Calculated properties

Compound & System & Theory & Remark & Result \\
\hline
otherwise H-terminated Si(001)-2×1 & band of the rock of SiH3 bonded to Si (2 modes per cell) at the reacting site after the step Si2H6(g) → Si2H5* + H* (at the two atoms of one dimer (bare Si and bare Si)), 2.4 nm² supercell & DFT-PBEsol & not checked against measurements; the product may have lower forms; rough, from few k-points & infrared intensity per cell, sum of the two in-plane polarizations 31 km/mol \\
sapphire (aluminium oxide) & N interstitial (N$_\text{i}$), charge 0, spin 1/2, about C1 symmetry, nucleus: Al with 5 O at 1.80 to 2.00 Å and 1 N at 2.04 Å, 2.04 Å from the atom with the most spin & r2SCAN on HSE06 geometries & - & ²⁷Al quadrupolar coupling constant -3.67 MHz; local spin population from Voronoi analysis 0.029 electrons \\
bare TiN(100) slab & tricarbonyl(2,3-dimethylbutadiene)ruthenium adsorbed on a full inhibitor layer of trimethoxy(propyl)silane (bound by Si(nPr)(OMe)3 → SiC5H13O2* + CH3O*; 1.7 per nm²), 1.78 nm² surface unit cell & transition-state theory on r2SCAN+rVV10 & not checked against measurements; its electronic state is in doubt; with estimated vibrations & log10 of the rate constant for non-dissociative desorption in s⁻¹ at 150 °C 12.8 \\
surface reaction SiCHCH$_{2}$_ads → CH$_{2}$CH_ads + Si_ads on single-crystal Cu(111) & - & r2SCAN+rVV10//rev-vdW-DF2 & not checked against measurements & ΔE$_{r}$ (each adsorbed species calculated separately) 0.77 eV \\
amorphous SiO2 with 4.1 OH per nm² & HfCl4 adsorbed on a full inhibitor layer of methanesulfonic acid (bound by MeSO3H + OH* → CH3SO3* + H2O; 3.4 per nm²), less one molecule per cell,, 1.45 nm² cell & HSE06-D3(BJ)//r2SCAN+rVV10 & not checked against measurements; one patch of a glass that a learned potential made; the slab has a lower form & E$_{ads}$ of the molecule (negative = bound) -1.26 eV \\
amorphous Al$_{2}$O$_{3}$ on an amorphous InGaZnO$_{4}$ substrate & O atom (bonded to 1 H at 1.00 Å, 1 Sn at 1.97 Å and 1 Zn at 2.03 Å; bonded to the added H and Sn; 0.6 Å into the amorphous InGaZnO4 from the interface) at Sn on Ga's site with added H (charge +2; 0.5 Å into the amorphous InGaZnO4 from the interface) in a stack & HSE06 ΔSCF & atoms' shifts narrowly missed their lab check; one small model of the interface; includes a wider rearrangement of the stack; atoms move off their sites & O 1s core-level shift (CLS) referenced to the same atom in the defect-free cell 1.34 eV \\
a-InGaZnO$_{4}$ (cooling rate 270 K/ps) & O atom (bonded to 1 In, 1 Ga and 2 Zn; 3.89 Å from the defect) at interstitial H (charge +1; as a hydroxyl; nearest metals Zn at 2.3 Å, In at 2.5 Å, Zn at 2.8 Å, In at 2.9 Å and Zn at 3.1 Å) & DFT (r2SCAN) & such values missed their lab check; a learned potential made the glass; the sign means little, as η is near 1 & nuclear quadrupole coupling constant C_Q of ¹⁷O -2.21 MHz; quadrupole asymmetry parameter η 0.96 \\
polar orthorhombic (space group No. 29) Hf$_{0.5}$Zr$_{0.5}$O$_{2}$ with Ge on 6.25% of cation sites and uncompensated V_O on 3.12% of the O sublattice & all stresses relaxed to zero, one SQS model Hf$_{15}$Zr$_{15}$Ge$_{2}$O$_{62}$, homogeneous (not domain-wall) switching with polar and spacer layers swapped & DFT-PBEsol & the same calculation in r2SCAN+rVV10 missed its lab check; real films switch at far lower fields & intrinsic coercive field for forward switching, from the steepest slope of the energy path 10.6 MV/cm; intrinsic coercive field for backward switching, from the steepest slope of the energy path 4.6 MV/cm \\